At the r2SCAN level, molybdenum disilicide (MoSi<sub>2</sub>) (No. 139) (C11b lattice, tensile axis [001], 8 GPa isotropic pressure maintained, all other σ<sub>ij</sub> relaxed, σ and ε taken from the pressurized state) (remark: past the first instability in r2SCAN) shows a shortest interatomic distance d(Mo–Si) at the highest stress for pairs that were neighbours before straining of 2.6 Å, a largest separation of initially neighbouring molybdenum and silicon atoms at the highest stress reached of 3.21 Å, a d<sub>min</sub>(Si–Si) at peak stress (neighbor pairs of the unstrained lattice) of 2.79 Å and a maximum Si-Si distance at maximum stress among pairs that are neighbors at zero strain of 2.88 Å.